Simulation summary

Crystal, Symmetry, Functional, Density of states within about 0.4 eV of the Fermi energy [states/eV per atom]
CrB-type YSi, Cmcm, hybrid DFT (HSE06), 0.406